SnGaAgSe4 (I-4, #82) / HSEsol / calculated minimum direct band gap 1.82 eV / crystal density 5.50 g/cm3 / energy relative to competing phases 5 meV per atom; vs measured: SnGaAgSe4 (tetragonal): density = 5.419 g/cm³ (calculated from X-ray cell)
caesium periodate (P4/nbm, #125) / HSE06 / calculated minimum direct band gap 4.45 eV
BiInCs2 (I-4, #82), spin polarization neglected / r2SCAN / calculated minimum direct band gap 0.28 eV
Sr2MnMoO6 (P21/c) / r2SCAN / calculated minimum direct band gap 0.61 eV
VCoO4 (P2/c, #13) / r2SCAN+U+rVV10 / calculated minimum direct band gap 0.81 eV
cesium tellurite (P63cm, #185) / r2SCANh / calculated minimum direct band gap 4.37 eV / crystal density 4.94 g/cm3 / energy relative to competing phases 66 meV per atom
cobaltic oxide (C2/m, #12) / r2SCAN+U / calculated minimum direct band gap 1.39 eV
Cs2AuCl (P4/mmm) / HSE06 / calculated minimum direct band gap 3.14 eV
PbTl2O2 (Pnma, #62) / HSE06 / calculated minimum direct band gap 1.24 eV
LiZrRhPb (F-43m) / HSE06 / calculated minimum direct band gap 2.21 eV
Tl2Cu2SnS4 (C222) / HSEsol / calculated minimum direct band gap 1.38 eV / crystal density 6.57 g/cm3
monoclinic rubidium molybdate / HSE06 / calculated minimum direct band gap 6.11 eV
ScAuRb2Cl6 (Fm-3m, #225) / HSE06 / calculated minimum direct band gap 3.88 eV
Cs6AsBr2Cl (P21/c, #14) / HSE06 / calculated minimum direct band gap 0.75 eV
YAuO2 (P63/mmc) / PBE / calculated minimum direct band gap 2.75 eV
ScHSe2 (Cmc21) / HSE06 / calculated minimum direct band gap 2.18 eV
beryllium antimonide (P42/nmc, #137) / HSE06 / calculated minimum direct band gap 0.57 eV
NbSe2Br2 (C2/m, #12) / HSE06 / calculated minimum direct band gap 1.84 eV
Zr2Fe2Li4O9 (Cmmm, #65) / r2SCAN+U / calculated minimum direct band gap 2.63 eV
B4TeSe5 (P1, #1) / HSE06 / calculated minimum direct band gap 2.39 eV / calculated band gap including spin-orbit coupling 2.33 eV
Fe4SrBaO8 (P21, #4) / r2SCAN / calculated minimum direct band gap 2.64 eV
HgSr4O5 (C2, #5) / HSE06 / calculated minimum direct band gap 3.31 eV
YAuTe2 (P-3m1) / HSE06 / calculated minimum direct band gap 1.19 eV
LuLiTeSe (R3m, #160) / HSE06 / calculated minimum direct band gap 3.13 eV / crystal density 6.47 g/cm3 / energy relative to competing phases 18 meV per atom
barium nickel fluoride (Cmc21, #36) / HSE06 / calculated minimum direct band gap 6.16 eV
PdCs2I4 (P4/mmm, #123) / HSE06 / calculated minimum direct band gap 2.27 eV
Mn2Bi2S5 (R-3m, #166) / HSE06 / calculated minimum direct band gap 1.38 eV / crystal density 4.70 g/cm3
LiEuBr3 (Pnma) / r2SCAN / calculated minimum direct band gap 1.95 eV
HfNaCsF6 (Amm2, #38) / HSE06 / calculated minimum direct band gap 7.38 eV / crystal density 4.45 g/cm3 / energy relative to competing phases 92 meV per atom
calcium indium sulfide (Imma, #74) / HSE06 / calculated minimum direct band gap 1.43 eV; vs measured: CaIn2S4 (Fd-3m): band gap = 1.98 eV
Be2MgH6 (C2/c, #15) / r2SCAN / calculated minimum direct band gap 5.44 eV
LiCuAl2Se4 (Pc) / HSE06 / calculated minimum direct band gap 3.06 eV